First-principles data

[PBE0-D3(BJ)//ωB97X-D3(BJ)] gas-phase dissociation Au(CNMe) → Au + CNMe, CNMe: methyl isocyanide (remark: not checked against measurements): bond dissociation energy at 0 K = 1.05 eV
[HSE06-D3(BJ)//r2SCAN+rVV10] slab of Si(110) whose top-layer atoms are each capped with one F, etch step (*Si)(*SiF)2SiF + H2O(g) + H2O(g) → (*Si)(*SiF)2Si(OH) + HF(g) + H2O(g) (H2O replacing F, with a second H2O as the proton's relay), 1.25 nm² cell (remark: not checked against measurements): co-adsorption energy of both molecules before reaction (negative if bound) = -0.98 eV, reaction energy (from the separated reactants to the separated products) = 0.16 eV, reaction energy (from the separated reactants to the adsorbed products, before desorption) = -0.21 eV, desorption energy of both gaseous products = 0.36 eV
[HSE06 on r2SCAN+rVV10 geometries] tetragonal (P42/nmc) phase of Hf₀.₅Zr₀.₅O₂ doped with Y on 12.5% of cation sites, with 3.12% of the O sites vacant for charge compensation, stress-free, one quasi-random Hf14Zr14Y4O62 cell (remark: not checked against measurements): calculated band gap (counting any defect levels) = 5.66 eV
[transition-state theory on optB88-vdW//r2SCAN+rVV10] amorphous Al2O3 with 7.2 OH per nm², reaction Mo(C6H6)2 → Mo(C6H6)* + C6H6 at a full inhibitor layer of aniline (bound by aniline + OH* → C6H6N* + H2O; 4.5 per nm²), less one molecule per cell,, 1.11 nm² cell, gas at 10 Pa (remark: not checked against measurements; from a constrained structure, not a true saddle; one patch of a glass that a learned potential made; the constraint may raise the top; the slab has a lower form; with estimated vibrations): log10 of the rate constant of the reaction from the adsorbed state in s⁻¹ (250 °C) = -34.1
[ωB97X-D3(BJ)] gaseous ZrCl3(O2CH), name: trichloro(formato)zirconium: shortest Zr-Cl distance (center to ligand) = 2.318 Å, longest Zr-Cl distance (center to ligand) = 2.330 Å, shortest Zr-O distance (center to ligand) = 2.170 Å, longest Zr-O distance (center to ligand) = 2.236 Å, smallest Cl-Zr-Cl angle = 103 degrees, largest Cl-Zr-Cl angle = 113 degrees
[a collision-limit estimate on ωB97M(2)//PBE0-D3(BJ) with Lindemann falloff] gas-phase reaction Ru(EtCp)2 → Ru(EtCp) + EtCp (remark: not checked against measurements; far from the other functionals): log10 of an upper bound on the rate constant in s⁻¹ (300 °C, in 100 Pa of N2) = -35.1
[HSE06] amorphous Ga₂O₃ (a-Ga₂O₃), O vacancy (charge +1; the missing O was bonded to 3 Ga; nearest metals Ga at 1.7 Å, Ga at 2.5 Å, Ga at 2.6 Å, Ga at 3.6 Å and Ga at 3.6 Å) (remark: not checked against measurements; a learned potential made the glass): energy relative to the mean of the two neighbouring charge states (positive if this form is never stable) = 0.44 eV
[r2SCAN] monoclinic HfO2 [P21/c], interstitial F next to interstitial H, net spin 1 μB at charge +1 and 0 μB at charge 0 (remark: from an extrapolated curve; such barriers missed their lab check, and real ones can be far lower): Marcus capture barrier (electron capture at charge +1) = 1.60 eV
[transition-state theory on rev-vdW-DF2//r2SCAN+rVV10] clean TiSi₂(001) with the C54 structure, reaction MoO2Cl2 → MoOCl* + O* + Cl* (in which further bonds part too), 1.57 nm² cell, gas at 10 Pa (remark: this method missed its lab check on sticking probabilities; a lower path may exist; other bonds change too; the slab has a lower form; with estimated vibrations): Arrhenius activation energy of the reaction from the adsorbed state (250 °C) = 0.30 eV, log10 of the rate constant of the reaction from the adsorbed state in s⁻¹ (250 °C) = 9.8, log10 of the reverse rate constant in s⁻¹ (250 °C) = 4.2, log10 of the reaction probability per collision (250 °C) = 0.0
[RPBE] diffusion of the interstitial O along the Σ5 (310)[001] symmetric tilt grain boundary in L12 Al3Sc (remark: not checked against measurements): migration barrier (along [001]) = 0.64 eV, migration barrier (along [1-30]) = 1.06 eV, migration barrier in the easiest direction minus the bulk's = 0.12 eV, migration barrier in the easiest direction minus the bulk's, plus the segregation energy = -0.69 eV
[HSE06 on r2SCAN+rVV10 geometries] wurtzite-type GaN doped with zinc on 2.08% of the cation sites and oxygen on 2.08% of the anion sites, stress-free, one quasi-random Ga47ZnN47O cell, uniform polarization reversal through the layered hexagonal structure (remark: not checked against measurements): switching barrier = 476.6 meV per formula unit
[PBEsol] body-centered cubic tungsten, rhenium at a substitutional site (remark: this method missed its lab check): isotropic principal value of the elastic dipole (positive if it expands the crystal) = -2.2 eV